According to DFT (PBEsol), a neutral yttrium interstitial in Y3Zn11 (C2/m) (in the yttrium-rich limit, using a cell of 28 atoms) has a formation energy of 1.88 eV.